First-principles data

SiH4(ads) → SiH3(ads) + H(ads) on acetylacetonate-covered Mo(321) (1.8 ligands/nm²), 1.67 nm² cell, acac: acetylacetonate; harmonic transition-state theory on rev-vdW-DF2 (remark: this method missed its lab check on clean surfaces' barriers; the layer has a lower arrangement that the search missed); log10 of the backward rate constant in site⁻¹ s⁻¹ at 300 °C and unit coverages -3.9; log₁₀ of the reaction probability per gas-surface collision at 300 °C, without blocking by the layer 0.0
the reaction Cu(hfac)* → Cu* + hfac* on Al/Cu-terminated θ-CuAl2(101), hfac: hexafluoroacetylacetonate; harmonic transition-state theory on r2SCAN+rVV10//rev-vdW-DF2 (remark: the same calculation in rev-vdW-DF2 missed its lab check on barriers; the surface itself rearranges; the saddle has no imaginary mode on a rigid slab; the barrier may be far too high, as the path may not begin at the reactant's lowest pose); log10 of the backward rate constant in site⁻¹ s⁻¹ at 300 °C and unit coverages 6.0
reaction Ru(EtCp)(dmpd)* + O* → Ru(EtCp)* + CH3C(CH2)CHC(CH2)(CH3)O* on Ru(10-15), dmpd: 2,4-dimethylpentadienyl; harmonic transition-state theory on r2SCAN+rVV10//rev-vdW-DF2 (remark: the same calculation in rev-vdW-DF2 missed its lab check on barriers; an adsorbate's ring lies on the surface, and has nearly left its metal; the saddle is only one stage's, and another may be higher; a lower path, on which other bonds change too, may exist; the barrier may be far too high, as the path may not begin at the reactant's lowest pose; DFT didn't follow the whole path); log10 of the backward rate constant in site⁻¹ s⁻¹ at 300 °C and unit coverages -24.1
reaction Ru(acac)2(CO)2* → Ru(acac)2(CO)* + CO* on Al/Ru-terminated RuAl(110), acac: acetylacetonate; harmonic transition-state theory on RPBE//rev-vdW-DF2; log10 of the backward rate constant in site⁻¹ s⁻¹ at 300 °C and unit coverages 2.5; log10 of the fraction of gas-phase collisions with the surface that lead to reaction at 300 °C -11.1